DFT results

Q: What does PBEsol+SOC give for Nb2MoNi (P4/mmm)?
A: The average DOS within approximately ±0.2 eV of the Fermi level is 1.003 states/eV per atom.

Task: estimate the r²SCAN result for Hf$_{4}$Ti$_{2}$SiGe$_{3}$ (Amm2, No. 38) (-2.4% [100] uniaxial strain).
Answer: cell volume per atom 17.5 Å^3/atom

Task: estimate the PBEsol result for HgSiSe (P2$_{1}$/m, No. 11).
Answer: optical reflectivity at a wavelength of 589 nm 67.40 %, optical constant n at 193 nm 1.406 and optical extinction coefficient at a wavelength of 193 nm 1.874

Q: What does r²SCAN give for CsUO3Br (P21/m)?
A: The static dielectric constant ε$_{0}$ is 9.6.

Q: What does PBEsol give for InAl$_{2}$Sb$_{3}$ (Imm2, No. 44)?
A: The m$_{h}$* (harmonic average over directions) is 0.131 m0.

Q: What does PBEsol give for SrTa$_{4}$O$_{11}$ (P6$_{3}$22, No. 182)?
A: The calculated band gap is 3.61 eV.

Task: estimate the LDA result for rhombohedral Se (R$\bar{3}$, No. 148) (at p = 3 GPa).
Answer: m$_{h}$* (harmonic average over directions) 1.690 m0
Experimentally, Se (trigonal, P3121) at ambient pressure has a hole mass of 1.4 m_e (density-of-states).

Q: What does WC give for Pb$_{2}$Mg$_{2}$SSe$_{3}$ (P4mm, No. 99) (at p = 4.5 GPa)?
A: The calculated smallest valence-to-conduction band gap at the same k-point is 0.831 eV.

Task: estimate the PBEsol result for Li$_{2}$TlAsS$_{4}$ (I$\bar{4}$2m, No. 121) ((100) plane strained biaxially by +1%).
Answer: strong-absorption onset (α = 10 μm⁻¹) 2.621 eV, optical reflectivity at a wavelength of 589 nm 25.50 %, optical constant n at 589 nm 3.017, optical extinction coefficient at a wavelength of 589 nm 0.250, optical constant n at 193 nm 1.679 and optical extinction coefficient at a wavelength of 193 nm 2.031

Task: estimate the WC result for CuS$_{2}$F (C222$_{1}$, No. 20).
Answer: calculated band gap 0.00 eV

Q: What does HSE06 give for Sr$_{2}$Pt$_{6}$Sn (C2/m, No. 12)?
A: The average DOS within approximately ±0.2 eV of the Fermi level is 0.283 states/eV per atom.

Task: estimate the HSE06 result for SnGeSi$_{4}$C$_{4}$ (Cm, No. 8) (at p = 3 GPa).
Answer: calculated band gap 0.00 eV

Task: estimate the optB88-vdW result for Ti$_{4}$VSn$_{3}$ (I4/mmm, No. 139) (remark: doubtful: it includes the strain energy of another functional's geometry).
Answer: E$_{form}$ -0.18 eV/atom

Q: What does PBEsol give for MgSb$_{2}$ (Cmce, No. 64)?
A: The K$_{0}$ is 45 GPa.

Q: What does r2SCAN+D3(BJ) give for AuPTe$_{2}$ (Pm, No. 6) (remark: doubtful: two programs disagree under rev-vdW-DF2)?
A: The cell length b is 3.607 Å.

Task: estimate the HSEsol result for Mg$_{4}$Zn$_{3}$CdSe$_{8}$ (C2, No. 5).
Answer: calculated band gap 2.70 eV